formula  case  theory  result
gas-phase ligand-exchange TS for VOCl3 + Si2H6 → VH(O)Cl2 + SiH3SiH2Cl  singlet path  ωB97X-D3(BJ)  imaginary frequency magnitude 283 cm^-1; bond length d_V–Si of the additional bond between the two reacting species 3.01 Å; Mayer bond order for the additional inter-reactant V-Si bond 0.25; net Hirshfeld charge on the first reactant moiety -0.09 e
transition state of the gas-phase abstraction Pt(MeCp)(CH3)3 + NH2 → Pt(cyclo[C(CH2)CHCHCHCH])(CH3)3 + NH3  doublet path  ωB97X-D3(BJ)  imaginary frequency magnitude 1784 cm^-1; net Hirshfeld charge on the first reactant moiety 0.06 e; net spin population on the first reactant fragment 0.44
the transition state of the gas-phase ligand exchange Rh(CH2CHCH2)(CO)2 + AlH3 → RhH(CO)2 + AlH2(CH2CHCH2)  singlet path, step 1 of 2  ωB97X-D3(BJ)  imaginary frequency magnitude 104 cm^-1; bond length d_Rh–Al of the additional bond between the two reacting species 2.46 Å; Mayer bond order for the additional inter-reactant Rh-Al bond 0.53; net Hirshfeld charge on the first reactant moiety 0.14 e
gas-phase protonolysis TS for TaCl5 + (CH3)2NNH2 → Ta(CH3N(CH3)NH)Cl4 + HCl  singlet path  ωB97X-D3(BJ)  imaginary frequency magnitude 803 cm^-1; net Hirshfeld charge on the first reactant moiety -0.28 e
SiH2Cl2 + (CH3)3CNH2 → SiH2ClNHC(CH3)3 + HCl protolysis transition state in the gas phase  singlet path  ωB97X-D3(BJ)  imaginary frequency magnitude 190 cm^-1; net Hirshfeld charge on the first reactant moiety -0.27 e
transition state of the gas-phase reaction MoO2Br2 + cyclo[NHSiH2NHSiH2] → MoO2(cyclo[NSiH2NHSiH2])Br + HBr  singlet path; second reactant: a molecular model of a silazane ring of two Si; surface modeled: silicon nitride  ωB97X-D3(BJ)  imaginary frequency magnitude 724 cm^-1; net Hirshfeld charge on the first reactant moiety -0.12 e
gas-phase protonolysis TS for NbF5 + HN(CH3)2 → Nb(N(CH3)2)F4 + HF  singlet path  ωB97X-D3(BJ)  imaginary frequency magnitude 108 cm^-1; net Hirshfeld charge on the first reactant moiety -0.12 e
transition state of the gas-phase reaction Mo(CO)5 + SiH3OH → MoH(OSiH3)(CO)5  singlet path; second reactant: a molecular model of a lone silanol, in its smallest model; surface modeled: silica  ωB97X-D3(BJ)  imaginary frequency magnitude 1168 cm^-1; bond length d_C–H of the additional bond between the two reacting species 1.65 Å; Mayer bond order for the additional inter-reactant C-H bond 0.22; net Hirshfeld charge on the first reactant moiety 0.28 e
transition state for the gas-phase silylation reaction TaF5 + SiH4 → Ta(SiH3)F4 + HF  singlet path  ωB97X-D3(BJ)  imaginary frequency magnitude 200 cm^-1; net Hirshfeld charge on the first reactant moiety -0.12 e
activated complex in the gas-phase addition reaction between MoO2F2 and HI that gives MoO(OH)F2I  singlet path  ωB97X-D3(BJ)  imaginary frequency magnitude 1155 cm^-1; net Hirshfeld charge on the first reactant moiety 0.12 e
transition state of the gas-phase reaction Mo(MeCp)(CO)(NO) + Si(NH2)4 → MoH(NHSi(NH2)3)(MeCp)(CO)(NO)  singlet path; second reactant: a molecular model of an amino group; surface modeled: silicon nitride  ωB97X-D3(BJ)  imaginary frequency magnitude 1154 cm^-1; bond length d_C–H of the additional bond between the two reacting species 1.70 Å; Mayer bond order for the additional inter-reactant C-H bond 0.23; net Hirshfeld charge on the first reactant moiety 0.14 e
transition state of the gas-phase ligand exchange AlH(CH3)2 + SiH3N(CH3)2 → AlH(N(CH3)2)(CH3) + SiH3CH3  singlet path  ωB97X-D3(BJ)  imaginary frequency magnitude 292 cm^-1; bond length d_Al–Si of the additional bond between the two reacting species 2.76 Å; Mayer bond order for the additional inter-reactant Al-Si bond 0.16; net Hirshfeld charge on the first reactant moiety 0.00 e
activated complex in the gas-phase addition reaction between MoO2I2 and NH3 that gives MoO(NH2)(OH)I2  singlet path  ωB97X-D3(BJ)  imaginary frequency magnitude 1139 cm^-1; net Hirshfeld charge on the first reactant moiety -0.04 e
transition state for gas-phase oxidative addition of CH3CH2I to Pt(CH3)2 to give Pt(C2H5)(CH3)2I  singlet path  ωB97X-D3(BJ)  imaginary frequency magnitude 68 cm^-1; bond length d_Pt–H of the additional bond between the two reacting species 1.84 Å; Mayer bond order for the additional inter-reactant Pt-H bond 0.24; net Hirshfeld charge on the first reactant moiety -0.03 e
transition state of the gas-phase protolysis Ni(CH2CHCH2)Cp + HCOOH → Ni(CH2CHCH2)(HCOO) + CpH  singlet path  ωB97X-D3(BJ)  imaginary frequency magnitude 1467 cm^-1; net Hirshfeld charge on the first reactant moiety 0.07 e
transition state of the gas-phase ligand exchange Pt(acac)2 + Zn(C2H5)2 → Pt(C2H5)(acac) + Zn(C2H5)(acac)  singlet path; acac: acetylacetonate  ωB97X-D3(BJ)  imaginary frequency magnitude 203 cm^-1; net Hirshfeld charge on the first reactant moiety 0.11 e
transition state of the gas-phase reaction Ru(tmm)(CO)2 + Si(OH)(NH2)3 → RuH(OSi(NH2)3)(tmm)(CO)2  singlet path; second reactant: a molecular model of a silanol on nitride; surface modeled: silicon nitride; tmm: trimethylenemethane  ωB97X-D3(BJ)  imaginary frequency magnitude 889 cm^-1; bond length d_C–H of the additional bond between the two reacting species 1.85 Å; Mayer bond order for the additional inter-reactant C-H bond 0.18; net Hirshfeld charge on the first reactant moiety 0.26 e
transition state of the gas-phase abstraction Ni(acac)2 + CH3 → Ni(CH3C(O)CHC(CH2)O)(acac) + CH4  quartet path; acac: acetylacetonate  ωB97X-D3(BJ)  imaginary frequency magnitude 1654 cm^-1; net Hirshfeld charge on the first reactant moiety -0.02 e; net spin population on the first reactant fragment 2.46
MoO2Cl2 + HCOOH → MoO2(HCOO)Cl + HCl protolysis transition state in the gas phase  singlet path  ωB97X-D3(BJ)  imaginary frequency magnitude 85 cm^-1; net Hirshfeld charge on the first reactant moiety 0.04 e
gas-phase ligand-exchange TS for GeCl4 + SiH3N(CH3)2 → GeCl3N(CH3)2 + SiH3Cl  singlet path  ωB97X-D3(BJ)  imaginary frequency magnitude 215 cm^-1; net Hirshfeld charge on the first reactant moiety -0.13 e
gas-phase ligand-exchange TS for Nb(CH3O)5 + SiH2Cl2 → Nb(CH3O)4Cl + SiH2ClOCH3  singlet path, step 2 of 2  ωB97X-D3(BJ)  imaginary frequency magnitude 98 cm^-1; net Hirshfeld charge on the first reactant moiety 0.20 e
transition state of the gas-phase ligand exchange MoH2Cp2 + SiH3N(CH3)2 → MoH(N(CH3)2)Cp2 + SiH4  singlet path  ωB97X-D3(BJ)  imaginary frequency magnitude 520 cm^-1; bond length d_Mo–Si of the additional bond between the two reacting species 3.48 Å; Mayer bond order for the additional inter-reactant Mo-Si bond 0.14; net Hirshfeld charge on the first reactant moiety 0.34 e
transition state of the gas-phase reaction Mo(CO)5 + Si(NH2)(OSiH3)3 → MoH(NHSi(OSiH3)3)(CO)5  singlet path; second reactant: a molecular model of an amino group on oxide; surface modeled: silicon oxynitride  ωB97X-D3(BJ)  imaginary frequency magnitude 1086 cm^-1; bond length d_C–H of the additional bond between the two reacting species 1.70 Å; Mayer bond order for the additional inter-reactant C-H bond 0.20; net Hirshfeld charge on the first reactant moiety 0.27 e
transition state of the gas-phase ligand exchange Pt(acac)2 + AlH(CH3)2 → PtH(acac) + Al(acac)(CH3)2  singlet path; acac: acetylacetonate  ωB97X-D3(BJ)  imaginary frequency magnitude 271 cm^-1; net Hirshfeld charge on the first reactant moiety 0.27 e